Calculated properties

Formula, Functional, Remark, log10 of the forward rate coefficient in s⁻¹ at 200 °C, log10 of the forward rate coefficient in s⁻¹ at 300 °C, log10 of the forward rate coefficient in s⁻¹ at 400 °C, "300 °C reverse rate constant per site at unit coverages, log10(k/s⁻¹)"
bond scission of adsorbed PH2 that gives PH* and H* on ruthenium (0001), harmonic transition-state theory on rev-vdW-DF2, this method missed its lab check on barriers; the saddle is mainly another motion than the bond's breaking, 9.2, 9.8, 10.2, 4.6